DFT results

Formula & Symmetry & Case & Theory & Remark & Result \\
\hline
Ne–Nb pair (neutral atoms, isolated) & - & lowest electronic state found, relative to the separated-atom limit & scalar-relativistic Hartree-Fock & not checked against measurements & two-body interaction energy at 0.2 Å separation 7817.7 eV; two-body interaction energy at 0.25 Å separation 4880.3 eV; two-body interaction energy at 0.3 Å separation 3184.0 eV; two-body interaction energy at 0.35 Å separation 2170.4 eV; two-body interaction energy at 0.4 Å separation 1541.6 eV; two-body interaction energy at 0.45 Å separation 1132.4 eV \\
cubic Ag & Fm$\bar{3}$m & free-standing (111) slab, 1.19 nm thick,, 5 ML thick & DFT (r2SCAN) & - & density of states at the Fermi level 0.282 states/(eV atom) \\
gas-phase dissociative ionization e⁻ + RhCp(N2) → RhCp + N2⁺ + 2 e⁻ & - & - & PBE0-D3(BJ)//ωB97X-D3(BJ) & not checked against measurements; a ground state's spin is unsure & thermochemical threshold at 0 K 16.65 eV \\
P2 adsorbed on Ru(0001) & - & - & RPBE//rev-vdW-DF2 & the same calculation in rev-vdW-DF2 missed its lab check; a pose with a barely broken bond is lower; some starts fell apart, so it may be short-lived & formation energy ΔE$_{f}$ with respect to gaseous PH$_{3}$ and H$_{2}$ -2.76 eV \\
Si2N2O & Cmc21 & F on O's site next to interstitial H, charge -1, spin 1/2, about Cs symmetry, nucleus: N with 3 Si at 1.71 to 1.79 Å, 1.79 Å from the atom with the most spin, mean of 2 alike & DD-PBE0 on HSE06 geometries & this charge is never the stable one & isotropic part of the nitrogen-14 hyperfine tensor 20.2 MHz; ¹⁴N anisotropic hyperfine constant b (A∥ = a + 2b) 1.70 MHz; C$_{Q}$(¹⁴N) -2.40 MHz; local spin population from Voronoi analysis 0.040 electrons \\
cubic diamond (C) & - & point defect $\mathrm{F_{C}}$, spin magnetic moments of 0 and 1 μB in charge states +1 and 0, respectively & HISS & this method missed its lab check & (+1/0) thermodynamic transition level above the valence band edge 1.33 eV; (+1/0) thermodynamic transition level below the conduction band edge 4.69 eV \\
Li4Ba3Bi4 & Immm & r2SCAN structure, axes a < b < c & r2SCAN + spin-orbit coupling & without dispersion, so weakly bound layers or chains may lie too far apart & G/A (ballistic) across (111) 0.0902 ×10¹⁵ S/m² \\
tetragonal ScCu$_{2}$Si$_{2}$ & I4/mmm & r2SCAN-relaxed structure & HSE06 + Boltzmann transport with a constant mean free path & the same calculation in r2SCAN missed its lab check & apparent charge-carrier density from the modulus of the mean Hall constant at 295 K 3.79 ×10²² cm⁻³; ratio of Hall mobility to mean free path (in nm) at 295 K 0.892 cm²/Vs \\